Computed values

compound; space group; case; method; remark; result
V_O–N complex near the a-Al2O3/a-InGaZnO4 interface; -; depth in a-InGaZnO4 = 6.4 Å, relative to interface 1; TASK; "one site in one model; the glass itself may hold the carrier; the passivant doesn't stay bonded at the defect; includes a wider rearrangement of the stack; an unsure charge correction; its depth differs with its charge; the same calculation in HSE06 missed its lab check"; defect level (+5/+3) above EV of a-InGaZnO4 0.17 eV
amorphous Ga-Zn oxide (Ga:Zn = 1:1); -; "O atom (neighbours Ga at 1.82 Å (which has 4 O), Zn at 1.89 Å (3 O), Ga at 1.89 Å (4 O); 2.89 Å from the defect) at an O vacancy (charge +2; the missing O was bonded to 2 Ga and 2 Zn; nearest metals Ga at 1.9 Å, Zn at 2.2 Å, Zn at 2.3 Å, Ga at 3.3 Å and Zn at 3.6 Å)"; r²SCAN; "not checked against measurements; a learned potential made the glass; includes a lasting rearrangement of the glass; without the cell's charged background, about 0.2 eV higher per unit of positive charge; with the core hole its sign may differ"; "initial-state O 1s core-level binding energy shift relative to the O average in the defect-free film 0.39 eV; O 1s BE shift (initial state only, same atom, defective minus pristine) 0.85 eV"
monoclinic zirconia; P21/c; gallium–lanthanum complex (Ga_Zr–La_Zr), charge -1, spin 1/2, about C1 symmetry, nucleus: Zr with 7 O at 2.02 to 2.34 Å, 2.14 Å from the atom with the most spin; r2SCAN on HSE06 geometries; "this charge is never the stable one; the isotropic part lacks core polarization; in a test radical the isotropic part was over 25% off the all-electron value"; ⁹¹Zr dipolar hyperfine term T (A∥ = a_iso + 2T) -1.10 MHz
reaction Ni(iPr-dad)2* → Ni(iPr-dad)* + iPr-dad* on Ni/Si-terminated NiSi(111) precovered with 3.9 I per nm²; -; 1.54 nm² cell, iPr-dad: 1,4-diisopropyl-1,4-diazabutadiene; harmonic transition-state theory on r2SCAN+rVV10//rev-vdW-DF2; "the same calculation in rev-vdW-DF2 missed its lab check on clean surfaces' barriers; a lower path may have been missed; may be too fast, as any rise to the separated fragments isn't counted"; "decadic logarithm of the forward rate coefficient in s⁻¹ at 200 °C 6.1; decadic logarithm of the forward rate coefficient in s⁻¹ at 300 °C 7.3; decadic logarithm of the forward rate coefficient in s⁻¹ at 400 °C 8.0"
the aqueous cleavage of the Si-Si bond of SiH2(SiH3)-SiH3 (a cluster model of silicon) by F⁻; -; 6 further explicit waters, etchant at 1 mol/L, associative path; r2SCAN-D4/SMD//B3LYP-D4; this method missed its lab check; "Gibbs free energy barrier at 25 °C (largest rise from the reactants or any preceding minimum) 110.8 kJ mol⁻¹; per-bond log10 TST rate (rate in s⁻¹) for 1 M etchant at T = 25 °C -6.6"
the reaction Rh(C2H4)2(acac)* → Rh(CH3C(O)CHC(CH2)O)(C2H4)2* + H* on Rh(211) precovered with 5.6 Al per nm²; -; 1.78 nm² cell, acac: acetylacetonate; harmonic transition-state theory on optB88-vdW//rev-vdW-DF2; "the same calculation in rev-vdW-DF2 missed its lab check on clean surfaces' barriers; may be too fast, as any rise to the separated fragments isn't counted"; log10 of the reactive uptake coefficient per gas-surface collision at T = 300 °C 0.0
hydrolysis of the Si–H bond of the silicon cluster model Si(SiH3)3-H in water; -; in water alone, 1 additional explicit solvent water, direct route with no adduct; PBE0-D3(BJ)/SMD//B3LYP-D4; this method missed its lab check; "Gibbs free energy barrier at 25 °C (largest rise from the reactants or any preceding minimum) 163.4 kJ mol⁻¹; log10(k_Eyring/s⁻¹) per bond at 25 °C in pure water -15.8"
trigonal ditantalum nitride (Ta2N); P-31m; substitutional antimony impurity at the tantalum site; r²SCAN; not checked against measurements; Sb impurity formation energy, referenced to bulk Sb and bulk Ta 4.59 eV
cubic ruthenium monosilicide (RuSi); Pm-3m; germanium interstitial; RPBE on r2SCAN geometries; "not checked against measurements; it pushes an atom of Si off its site"; dissolution energy of Ge, referenced to bulk Ge 6.90 eV
bare β-Ga2O3(010); -; etch step Cl2(g) → Cl (on 1 O) + Cl (on 2 Ga), with the surface's O-Ga formed (Cl2 breaking its Cl-Cl bond), 1.37 nm² cell; RPBE//r2SCAN+rVV10; "not checked against measurements; the surface is metastable, as it has a lower form"; "initial-state adsorption energy Ead (negative for binding) -0.18 eV; energy of the product state with respect to the non-interacting reactants -0.60 eV"
amorphous Si2N2O terminated with 1.7 NH2, 3.4 OH and 3.4 NH per nm²; -; "O atom (bonded to C and Hf; accepting an H bond from N; one of 4 alike) of intact adsorbed Hf(OMe)4, at a coverage of 0.85/nm²"; PBEsol ΔSCF on r2SCAN+rVV10 geometries; "its lab check passed, but had no case like this; one small patch, and a learned potential made the glass; the surface is metastable, as it has a lower form"; "O 1s binding energy (referenced to the vacuum level of the adsorbate-free surface, calibrated to one measured line) 536.34 eV; binding energy offset of the oxygen 1s photoemission peak from the substrate's own peak -0.01 eV"
acetylacetone (enol) adsorbed on bare α-Al2O3(1-102); -; coverage 0.82 per nm², intact; r2SCAN+rVV10; at best metastable, as a reacted form is lower in r2SCAN+rVV10; "shortest O(adsorbate)-Al(surface) bond length 1.90 angstrom; shortest H···acceptor distance in an O-H···O hydrogen bond from the adsorbate 2.23 angstrom; largest adsorption-induced change in C-O bond length 0.045 angstrom; largest adsorption-induced change in O-H bond length -0.032 angstrom; largest Δr(C–C) upon adsorption -0.014 angstrom"